A Zn atom (bonded to 5 O; 3.35 Å from the defect) at interstitial H (charge +1; as a hydroxyl; nearest metals Zn at 2.3 Å, In at 2.7 Å, Zn at 2.8 Å, In at 2.9 Å and Zn at 3.0 Å) in amorphous In-Zn mixed oxide with a molar In-to-Zn ratio of 1:2 was studied in HSE06 on r²SCAN geometries (remark: such values missed their lab check; a learned potential made the glass; includes a lasting rearrangement of the glass), where its ⁶⁷Zn C_Q equals -13.9 MHz.

A Zn atom (bonded to 5 O; to 4 O without the defect; 2.38 Å from the defect) at interstitial H (charge -1; as a hydroxyl; nearest metals Zn at 2.4 Å, Zn at 2.5 Å, Ga at 2.6 Å, Ga at 2.8 Å and Zn at 3.0 Å) in amorphous Ga-Zn mixed oxide with a molar Ga-to-Zn ratio of 1:1 was studied in HSE06 on r²SCAN geometries (remark: such values missed their lab check; a learned potential made the glass; metals trap two of the electrons; includes a lasting rearrangement of the glass), where its ⁶⁷Zn C_Q equals -22.2 MHz.

A Zn atom (bonded to 4 O; 3.89 Å from the defect) at an O vacancy (charge 0; the missing O was bonded to 4 Zn; nearest metals Zn at 1.6 Å, Zn at 1.7 Å, Zn at 1.8 Å, Zn at 2.0 Å and Zn at 3.4 Å) in amorphous In-Zn oxide (In:Zn = 1:5) was studied in DFT (r2SCAN) (remark: such values missed their lab check; a learned potential made the glass), where its ⁶⁷Zn C_Q equals 16.1 MHz and its EFG tensor asymmetry equals 0.43.

Within LAK on r²SCAN geometries, a Zn atom (bonded to 5 O; 3.89 Å from the defect) at interstitial H (charge +1; as a hydroxyl; nearest metals Ga at 2.6 Å, In at 2.7 Å, In at 2.7 Å, Ga at 3.0 Å and Zn at 3.4 Å) in amorphous InGaZnO4 (a-InGaZnO4) (remark: such values missed their lab check; a learned potential made the glass; includes a lasting rearrangement of the glass) is found to have a ⁶⁷Zn C_Q of 21.2 MHz.

Within HSE06 on r²SCAN geometries, a Zn atom (bonded to 4 O; 2.76 Å from the defect) at an O vacancy (charge +2; the missing O was bonded to 1 Ga and 3 Zn; nearest metals Zn at 2.5 Å, Zn at 2.7 Å, Zn at 2.8 Å, Zn at 2.9 Å and Ga at 3.0 Å) in amorphous Ga-Zn oxide (Ga:Zn = 1:2) (remark: such values missed their lab check; a learned potential made the glass; includes a lasting rearrangement of the glass) is found to have a ⁶⁷Zn C_Q of 37.0 MHz.

Within HSE06 on r²SCAN geometries, a Zn atom (bonded to 4 O; 3.65 Å from the defect) at interstitial H (charge -1; as H on metal; nearest metals Zn at 1.6 Å, Zn at 1.7 Å, Zn at 3.1 Å, Zn at 3.5 Å and Ga at 3.5 Å) in amorphous Ga-Zn mixed oxide with a molar Ga-to-Zn ratio of 1:5 (remark: such values missed their lab check; a learned potential made the glass; usually not the lowest form at this charge; includes a lasting rearrangement of the glass) is found to have a ⁶⁷Zn C_Q of 17.6 MHz.

Within LAK on r²SCAN geometries, a Zn atom (bonded to 4 O; 3.75 Å from the defect) at an O vacancy (charge +2; the missing O was bonded to 2 In and 2 Zn; nearest metals In at 2.4 Å, In at 2.4 Å, Zn at 2.6 Å, Zn at 3.4 Å and Zn at 3.5 Å) in a-In–Ga–Zn–O with cation ratio In:Ga:Zn = 2:1:3 (remark: such values missed their lab check; a learned potential made the glass) is found to have a ⁶⁷Zn C_Q of 21.6 MHz.

A Zn atom (bonded to 4 O; 3.89 Å from the defect) at interstitial H (charge -1; as H on metal; nearest metals In at 1.8 Å, In at 1.8 Å, In at 3.2 Å, In at 3.5 Å and In at 3.6 Å) in amorphous In-Zn oxide (In:Zn = 2:1) was studied in DFT (r2SCAN) (remark: such values missed their lab check; a learned potential made the glass; usually not the lowest form at this charge; includes a lasting rearrangement of the glass), where its ⁶⁷Zn C_Q equals -24.0 MHz and its EFG tensor asymmetry equals 0.14.